An ordered monolayer of the sulfonic acid C12H26O3S (R-SO3H → RSO3* + ½ H2, R = dodecyl) on bare Co(0001) (3.17 molecules per nm², 1 per cell) was studied in rev-vdW-DF2 (remark: not checked against measurements), where its average reaction energy per adsorbate (uncoated surface and gas as reference, negative = favourable) equals -2.15 eV, its area-normalized reaction energy with respect to the uncoated substrate and the vapor (negative values favorable) equals -6.8 eV/nm² and its work function of the bare surface equals 5.23 eV.

the gas-phase dissociative ionization e⁻ + GeCl(NMe2)2 → GeCl(NMe2)⁺ + NMe2 + 2 e⁻ was studied in ωB97M-V//ωB97X-D3(BJ) (remark: not checked against measurements), where its thermochemical onset at 0 K equals 9.19 eV.

Within PBE0-D3(BJ) on r2SCAN+rVV10 geometries, one Ar atom in hydrogenated amorphous silicon carbonitride (a-SiCN:H, 21 at.% H, Si46N32C26H28 cell) (at one cell's bottleneck, in a ring of 8 Si, 4 C and 4 N atoms, centred 1.57 Å from the nearest atom of the undisturbed glass, closest contact Ar to H 2.12 Å) (remark: not checked against measurements; the glass is a bond-switching model) is found to have an ETS − E_gas for permeation (TS: highest point of the easiest path through the glass, gas: free-gas reference state) of 1.84 eV and a migration energy Em (deepest site to the peak of the lowest-barrier path across the glass) of 2.11 eV.

Within transition-state theory on r2SCAN+rVV10, the reaction Si-C + HCl → Si-Cl + H-C of one molecule with one Si-C bond in hydrogenated amorphous silicon carbonitride (a-SiCN:H, 39 at.% H, Si36N22C28H54 cell) (at one 1.87 Å bond picked as typical, with the attacked Si bonded to 1 N and 3 C, and the leaving C to 2 H and 2 Si at angles of 105°, 113° and 117° to the bond) (remark: not checked against measurements; the glass is a bond-switching model; the highest of 2 saddles; no tunnelling or back reaction) is found to have a log10 of the pre-exponential factor in s⁻¹ at 25 °C, including the zero-point contribution of 10.2, a log10 of the rate constant in s⁻¹ from the pre-reaction complex at 400 °C of -5.6, a base-10 logarithm of the per-bond reaction rate in s⁻¹ under equilibrium with the gas phase (p = 1 bar, T = 400 °C) of -9.0, a log10 of the pre-exponential factor in s⁻¹ at 400 °C, including the zero-point contribution of 10.6, a log10 of the rate constant in s⁻¹ from the pre-reaction complex at 900 °C of 1.4 and a base-10 logarithm of the per-bond reaction rate in s⁻¹ under equilibrium with the gas phase (p = 1 bar, T = 900 °C) of -2.8.